Computed values

| Compound | Space group | System | Functional | Remark | Result | measured |
|---|---|---|---|---|---|---|
| MgZnO<sub>2</sub> | R-3m | (0001) plane strained biaxially by -4.5%, remaining dimensions unchanged | DFT (PBEsol) | - | lowest optical phonon at the zone centre (negative if imaginary) 198.4 cm⁻¹; mean electronic relative permittivity 3.843 | - |
| Sc<sub>2</sub>LaAlO<sub>6</sub> | R3 | - | SevenNet-0 (machine-learned potential) | - | lowest optical phonon at the zone centre (negative if imaginary) 107.3 cm⁻¹ | - |
| NaTaO<sub>3</sub> | R3c | - | DFT-LDA | - | computed band gap 2.9 eV | NaTaO3 (orthorhombic, Pnma): band gap 4.1 eV (direct) |
| InGaO<sub>2</sub> | P4mm | - | PBE+D3(BJ) | - | volume 15 Å³ per atom | - |
| Cd<sub>2</sub>Zn<sub>2</sub>S<sub>3</sub>Se | P3m1 | - | PET-OMat-S (machine-learned potential) | - | bulk modulus 56 GPa | - |
| Ti5CN4 | R-3m | -3% biaxial strain in the (11-20) plane, other dimensions held | DFT (PBEsol) | - | mean distance to the nearest neighbour 2.045 Å; shortest distance from C to its first shell of neighbours 2.055 Å; longest distance from C to its first shell of neighbours 2.082 Å | - |
| hexagonal close-packed Ru | - | external pressure of 2 GPa | EAM (force field) | without LO-TO splitting | highest zone-center phonon frequency 315 cm⁻¹ | - |
| zincblende SiSn | - | - | PET-OMAD-S (machine-learned potential) | without LO-TO splitting | highest zone-center phonon frequency 339 cm⁻¹ | - |
| YGaO3 | R-3 | R-3 order with 43% unlike pairs | PBE0 | - | computed band gap 4.6 eV | - |
| VCuCl<sub>2</sub>F | C2/m | external pressure of 3 GPa | PET-OMat-S (machine-learned potential) | - | volume 18 Å³ per atom | - |
| marcasite FeTe<sub>2</sub> | Pnnm | -3% uniaxial strain parallel to [010] | DFT (PBE) | - | energy relative to the unstrained cell 13.50 meV/atom; uniaxial stress, positive in tension -6.884 GPa | - |
| AlInN2 | Pm | Pm order with 44% unlike pairs | DFT (PBEsol) | - | lattice constant a 5.361 Å; lattice constant b 3.075 Å; lattice constant c 7.607 Å; density 6.747 g/cm³; mean distance to the nearest neighbour 2.119 Å; β of the conventional cell 90.05 ° | - |
| Ta<sub>6</sub>GeSi | Pm-3 | +0.5% equibiaxial strain in (110) | DFT (PBEsol) | - | computed band gap 0.0 eV | - |
| MnFe<sub>2</sub>Ga | I4/mmm | +2.25% equibiaxial strain in (001) | WC | - | computed band gap 0.0 eV | - |
| AlTaO<sub>4</sub> | C2/m | (001) plane strained biaxially by -3.6%, remaining dimensions unchanged | DFT (PBEsol) | - | hole mass (harmonic mean over directions) 2.381 m_e; mean in-plane stress, positive in tension -19.99 GPa | - |
| GeCO4 | P2 | - | SevenNet-0 (machine-learned potential) | - | bulk modulus 76 GPa | - |